{"compound": "Ga3Al3P4As2", "space_group": "Pm", "system": "neutral Al interstitial, 24-atom cell", "method": "r2SCAN", "largest displacement magnitude among host-lattice atoms [angstrom]": 2.421}
{"compound": "CuGe₂P₃", "space_group": "Cc, monoclinic", "system": "(0 1 0) slab, 11.3 Å thick", "method": "HSE06", "calculated minimum direct band gap [eV]": 1.039, "observed": "bulk CuGe2P3 (E1, F-43m): optical gap 0.9 eV (powder, 300 K, diffuse reflection)"}
{"compound": "iron monogermanide", "space_group": "Pm-3m, cubic", "method": "LDA", "remark": "doubtful", "DOS near EF (about ±0.4 eV) [states/eV per atom]": 0.606}
{"compound": "AgBSe2", "space_group": "I-42d", "system": "(110) surface, 4.0 Å film", "method": "PBEsol", "E_surf [J/m²]": 0.21}
{"compound": "HgAg₃", "space_group": "Pm-3m, cubic", "system": "Sn substituting for Hg (SnHg), on 1 of 8 sublattice sites", "method": "WC", "DOS near EF (about ±0.4 eV) [states/eV per atom]": 0.269}
{"compound": "W₃NbS₆Se₂", "space_group": "P3m1, trigonal", "method": "r2SCAN", "DOS near EF (about ±0.4 eV) [states/eV per atom]": 0.201}
{"compound": "K₂RbCsOI₂", "space_group": "I4mm, tetragonal", "system": "neutral native O interstitial (Oᵢ), 35-atom supercell, referenced to the pure elements", "method": "PBEsol", "E_form [eV]": -1.04}
{"compound": "double perovskite strontium aluminum niobate", "system": "S substituting for O (SO), on 1 of 24 sublattice sites", "method": "evGW0@r2SCAN", "calculated widest gap in the density of states around EF [eV]": 4.441, "calculated occupied-unoccupied gap [eV]": 4.441}